Computed values

amorphous indium zinc oxide with an atomic In:Zn ratio of 1:2, O atom (of a hydroxyl; neighbours Zn at 2.07 Å (which has 5 O), Zn at 2.13 Å (4 O), In at 2.36 Å (6 O); H at 0.968 Å; 0.97 Å from the defect) at interstitial H (charge +1; as a hydroxyl; nearest metals Zn at 2.5 Å, Zn at 2.5 Å, Zn at 2.7 Å, Zn at 2.7 Å and In at 2.8 Å) by LAK ΔSCF on r2SCAN geometries (remark: a learned potential made the glass; without the cell's charged background, about 0.2 eV higher per unit of positive charge) → O 1s core-level binding energy shift relative to the O average in the defect-free film 1.60 eV
diamond(111), with one H on each top C atom, band of the C-H stretch of CH bonded to three C (5 modes per cell) at the reacting site before the step C-H* + Hf(NMe2)4 → C-Hf(NMe2)3* + HNMe2, 0.9 nm² cell by DFT-PBEsol (remark: not checked against measurements; rough, from few k-points) → absolute IR intensity A per cell (E ∥ surface, both directions summed) 0.0 km/mol
interstitial Rh in Si-rich a-SiN:H (13 at.% H), charge state q = 0, arithmetic mean over cells by DFT-r2SCAN (remark: not checked against measurements; the glass is a bond-switching model) → migration barrier over 10 Å from the lowest-energy site 2.72 eV
amorphous multicomponent oxide with In, Ga and Zn cations in a mole ratio of 1:2:1, O atom (bonded to 2 In and 1 Ga; 3.65 Å from the defect) at an O vacancy (charge 0; the missing O was bonded to 1 In and 2 Ga; nearest metals Ga at 1.6 Å, In at 1.9 Å, Ga at 2.4 Å, Zn at 2.8 Å and In at 3.6 Å) by DFT-r2SCAN (remark: such values missed their lab check; a learned potential made the glass) → ¹⁷O QCC (C_Q) 5.54 MHz, quadrupolar asymmetry parameter ηQ 0.32
GaN with dual cation substitution by Zn (16.7%) and Zr (16.7%) in the layered-hexagonal (h-BN-type) phase, layers held planar, 0% biaxial strain relative to the wurtzite phase's (0001) plane, one Ga32Zn8Zr8N48 SQS cell by DFT-PBEsol (remark: not checked against measurements) → lattice constant a 3.268 angstrom, c-axis length 5.015 angstrom
the reaction (MeCp)* → cyclo[C(CH3)CHCCHCH]* + H* on Al-terminated D023-ZrAl3(110) by optB88-vdW//rev-vdW-DF2 (remark: not checked against measurements) → ΔE_rxn (species adsorbed separately) 0.29 eV
pristine (001) facet of m-HfO2, O atom (bonded to C, and to Hf of the surface) of intact adsorbed CoCp(CO)2, surface coverage 0.95 nm⁻² by r2SCAN on r2SCAN+rVV10 geometries (remark: the surface is metastable, as it has a lower form; a bond of the surface opens; less sure, as electrons probably drifted into a level that the hole pulls down) → final-state Bader charge of O, including the core-hole charge -0.75 e, core-hole-induced increase in the adsorbate's Bader electron count (overestimates CT) 0.33
α-quartz SiO2 (space group P3221), Sn on Si's site next to interstitial H, net spin 1 μB at charge 0 and 0 μB at charge -1 by DFT-r2SCAN (remark: it has rearranged away from the named sites; such energies were too low in their lab check) → vertical emission energy for radiative capture of an electron by the defect in charge state 0 1.27 eV, vertical optical transition energy for electron ionization at q = -1 4.41 eV, vertical PL energy, valence band hole captured by the defect at q = -1 2.20 eV, Franck-Condon photoionization energy for hole release from charge 0 5.34 eV
gaseous MoCl2, name: molybdenum dichloride by binary-encounter-Bethe (BEB) theory on G0W0 levels//ωB97X-D3(BJ) (remark: not checked against measurements) → Maxwell-averaged electron ionisation rate coefficient ⟨σv⟩ at Te = 2 eV 4.6e-16 m³/s, Maxwell-averaged electron ionisation rate coefficient ⟨σv⟩ at Te = 3 eV 3.5e-15 m³/s, Maxwell-averaged electron ionisation rate coefficient ⟨σv⟩ at Te = 5 eV 2.1e-14 m³/s, Maxwell-averaged electron ionisation rate coefficient ⟨σv⟩ at Te = 10 eV 1e-13 m³/s
bare rhodium (111) substrate, band of the C-O stretch of CO bonded to three Rh (one mode per cell) at the reacting site after the step Ni(CO)4 → Ni(CO)3* + CO*, 1.0 nm² surface cell by rev-vdW-DF2 (remark: not checked against measurements; the product may have lower forms) → IR intensity per cell with the field normal to the surface 37 km/mol
Si(100)-(2×1), with one OH and one H on each dimer, and every OH on the same side of the row, O atom (in a molecule with no bond to the surface; bonded to H and O; accepting an H bond from O, donating an H bond to O; one of 2 alike) of intact adsorbed H2O2, coverage 0.85 per nm² by r2SCAN on r2SCAN+rVV10 geometries (remark: the surface is metastable, as it has a lower form; at best metastable, as a reacted form is lower) → Bader charge on O in the ground state -0.69 e, initial-state O 1s CLS range over like atoms (max − min) 0.15 eV
monolayer α-In2Se3-type Al2Se2Te whose planes run Se, Al, Se, Al, Te from the bottom, the polar form is the one with its fourfold metal below, lowest form kept from a search in a 1×1 cell, on the polar form's lattice, space group P3m1 by r2SCAN+rVV10 (remark: not checked against measurements; only roughly relaxed, and may have returned to the polar or another known form) → energy measured from that of the polar configuration 8.00 meV per 5-atom cell, magnitude of the vacuum-level offset between its two sides 1.54 V, thickness measured from the bottom atomic plane to the top atomic plane 6.34 angstrom